When CrV2CN2 (Fmmm) is calculated with PBEsol, the formation energy is -0.75 eV per atom. We ran PET-OMat-S (machine-learned potential) on Cr4Co2CAs (P-3m1, #164) and found that its formation energy is 0.19 eV per atom. We ran r2SCAN on Mn2RuC6As6 (P-31m, #162) (remark: not the ground state) and found that its formation energy is 1.15 eV per atom. When Fe3Ge (Pm-3n, #223) is calculated with r2SCAN, the formation energy is -0.08 eV per atom. When KAuSe2O8 (P-1, #2) is calculated with PBEsol, the formation energy is -0.77 eV per atom. When YTaIr2Sb2 (Pmn21, #31) is calculated with r²SCAN+rVV10 (remark: doubtful: it includes the strain energy of another functional's geometry), the formation energy is -0.88 eV per atom. We ran MACE-MPA-0 (machine-learned potential) on Mo3Au (Pm-3n, #223) and found that its formation energy is 0.15 eV per atom. We ran HSE06 on Ba2MgS2Br2 (I4/mmm) and found that its formation energy is -2.16 eV per atom. We ran r2SCAN on Ga2Al5Bi7 (R3m, #160) and found that its formation energy is 0.00 eV per atom. When CaPb4Te5 (I4/m) is calculated with r2SCAN, the formation energy is -0.79 eV per atom. We ran HSE06 on MgNi2Ga (P42/mmc, #131) (remark: doubtful: it includes the strain energy of another functional's geometry) and found that its formation energy is -0.35 eV per atom. When AgGaCl4 (P-1) is calculated with SevenNet-0+D3(BJ) (machine-learned potential), the formation energy is -1.05 eV per atom. We ran PBEsol on AgNi3In (P-1, #2) and found that its formation energy is 0.06 eV per atom. When calcium carbide (P-1, #2) (starting from P-1 structure 1) is calculated with r2SCAN (remark: doubtful: it includes the strain energy of another functional's geometry), the formation energy is -0.21 eV per atom. In the lab, CaC2 (C11, I4/mmm) shows a formation enthalpy of -59.8 kJ/mol (298 K). We ran PBEsol on AuAg2 (Immm) and found that its formation energy is -0.05 eV per atom. When Nb3Sn2 (P4/mbm, #127) is calculated with r²SCAN-L (remark: doubtful: it includes the strain energy of another functional's geometry), the formation energy is 0.08 eV per atom. When VMoS3Se (P3m1, #156) is calculated with TM (remark: doubtful: it includes the strain energy of another functional's geometry), the formation energy is -0.92 eV per atom. We ran r2SCAN on FeCoPt4 (P21/m) and found that its formation energy is -0.18 eV per atom. When CuAuInSn2 (P3m1, #156) is calculated with PBEsol, the formation energy is -0.03 eV per atom. We ran rVV10 on V5ReFe4 (P4/mmm) and found that its formation energy is -0.17 eV per atom. When Y6As2Sb3Bi (C2/m) is calculated with HSE06 (remark: doubtful: it includes the strain energy of another functional's geometry), the formation energy is -1.47 eV per atom. When Cd4SnS4Te (R3m, #160) is calculated with MACE-MPA-0 (machine-learned potential), the formation energy is -0.43 eV per atom. We ran optPBE-vdW on RuInF6 (R-3m) (remark: not the ground state) and found that its formation energy is -1.96 eV per atom. When PtNi8 (I4/mmm, #139) (ferromagnetically ordered) is calculated with r²SCAN+rVV10, the formation energy is -0.03 eV per atom. We ran r²SCAN+rVV10 on Fe2B3 (Cmcm) and found that its formation energy is -0.10 eV per atom. When YFeGa5 (P4/mmm, #123) is calculated with PET-OMat-S (machine-learned potential), the formation energy is -0.40 eV per atom. We ran RPA@r²SCAN on HgTeSe2 (C2/m, #12) (remark: doubtful: it includes the strain energy of another functional's geometry) and found that its formation energy is -0.10 eV per atom. When Hf3Mn4Al (R-3m, #166) is calculated with r2SCAN, the formation energy is -0.09 eV per atom. When Ag8Cd (I4/mmm, #139) is calculated with PBEsol, the formation energy is -0.03 eV per atom. When YZr2N3 (I4/mmm, #139) is calculated with RPA@r²SCAN, the formation energy is -1.85 eV per atom. When Hf6PtSn (P3) is calculated with MS2 (remark: doubtful: it includes the strain energy of another functional's geometry), the formation energy is -0.45 eV per atom. When V12GeAs3 (Fm-3) is calculated with r2SCAN, the formation energy is -0.49 eV per atom.